When the reaction HF* → F* + H* on Al-terminated Ni2Al3(10-11) is calculated with rev-vdW-DF2, the length of the breaking F-H bond in the transition state is 1.08 Å, the TS imaginary mode frequency with a frozen slab (absolute value) is 213 cm^-1, the net Bader charge of the adsorbate at the transition state is -0.45 e and the ZPE difference between transition state and initial state is -0.08 eV.